Simulation summary

When Hf2GaC [R3m] is calculated with r2SCAN, the DOS at E<sub>F</sub> with SOC is 0.22 per eV per atom.

When Cs6ZnFeO5 [Cm] is calculated with r2SCAN+U+rVV10, the maximum local spin magnetic moment μ<sub>spin</sub> within a sphere is 3.23 μB.

We ran HSE06 on Fr2KTlCl6 [Fm-3m] and found that its computed smallest direct band-gap energy E<sub>g</sub>,dir is 3.77 eV, its computed fundamental gap including spin–orbit effects is 3.70 eV and its computed minimum direct band gap with spin-orbit coupling is 3.76 eV.

When Sr<sub>2</sub>AgGa<sub>3</sub>Sn<sub>4</sub> [#115] is calculated with r2SCAN, the interband part of Im ε(ω) at a photon energy of 0.5 eV is 46, the interband part of Im ε(ω) at a photon energy of 0.75 eV is 28, the interband part of Im ε(ω) at a photon energy of 1 eV is 17, the interband part of Im ε(ω) at a photon energy of 1.25 eV is 13, the interband part of Im ε(ω) at a photon energy of 1.5 eV is 17 and the interband part of Im ε(ω) at a photon energy of 2 eV is 30.

When NaCuNpBr6 [P-31c] is calculated with r2SCAN+U+rVV10, the on-site magnetic moment m_Np is 2.99 μB.

When PbLa2Br8 [C2/m] is calculated with r2SCAN shifted to the HSE06 gap + SOC, the refractive index extrapolated to infinite wavelength is 2.09, the ε<sub>inf</sub> is 4.37, the refractive index at a wavelength of 589 nm is 2.18, the optical birefringence (λ → ∞) is 0.148, the birefringence at 589 nm is 0.182 and the Abbe's number is 16.

When Hf<sub>2</sub>AuAl [#123] is calculated with r2SCAN, the density of electronic states at ε<sub>F</sub> is 0.76 per eV per atom.

When Pb<sub>4</sub>SeS<sub>3</sub> [#166] is calculated with r2SCAN+rVV10 shifted to the HSE06 gap, the computed E<sub>onset</sub> − E<sub>g</sub> is 0.16 eV, the direct absorption edge (α = 10 μm⁻¹) is 1.93 eV, the α at 589 nm (direct transitions only) is 14 per μm and the ideal solar cell efficiency for a 0.5 μm thick absorber with direct absorption only is 22.4 %.

We ran r2SCAN on Mg<sub>4</sub>Ta<sub>3</sub>NbN<sub>8</sub> [#166] and found that its orbital-resolved DOS at E<sub>F</sub> for Ta 5d (eV⁻¹ per Ta atom) is 0.67, its orbital-resolved DOS at E<sub>F</sub> for Nb 4d (eV⁻¹ per Nb atom) is 0.97 and its orbital-resolved DOS at E<sub>F</sub> for N 2p (eV⁻¹ per N atom) is 0.15.

We ran r2SCAN on chalcopyrite magnesium silicon arsenide [#122] and found that its 3p orbital population per Si atom (occupied states) is 2.4, its 4s orbital population per As atom (occupied states) is 1.6, its arsenic 4s band centre (filled states only, valence band top at zero) is -10.54 eV, its 4p orbital population per As atom (occupied states) is 4.1 and its arsenic 4p band centre (filled states only, valence band top at zero) is -2.36 eV.

We ran r2SCAN on CeTiGe [#139] and found that its unscreened plasma energy of the conduction electrons is 1.68 eV, its smallest principal Drude plasma energy ħω_p is 1.07 eV, its lowest plasmon excitation energy is 14.56 eV, its solar absorptance of an opaque sample is 52 %, its daylight transmittance of a 10 nm film is 29 % and its spectral extent of optical hyperbolicity is 0.00 eV.

We ran r2SCAN+rVV10 on boron monosulfide [#160] and found that its formation energy per atom is -0.48 eV per atom.